W in place of Sc at the Al₃Sc(111) / TaN(0001) (WC-type, N-terminated) coincidence interface, 0.87 nm² of interface per solute atom, surface cell ratio 1:4, relative rotation 0°, residual TaN strain -1.6% / -1.6% by DFT (r2SCAN) (remark: not checked against measurements; an idealized interface, with no sites tried inside the TaN; the conductor would break within itself first; the fracture surfaces are metastable) => energy to move a solute from a substitutional site in bulk Al₃Sc to the Al₃Sc fracture surface (negative if bound) -1.19 eV